Calculations on Cs2NaInI4 (space group #10) (+3% biaxial strain parallel to (001)) with DFT-PBEsol (remark: without LO-TO splitting) yield a top zone-centre optical mode of 104 1/cm.
With PET-OMat-S (machine-learned potential), we obtain for Si3C (space group C2/m) (+1.5% biaxial strain in the (001) plane, other dimensions held) (remark: without LO-TO splitting) a top zone-centre optical mode of 642 1/cm.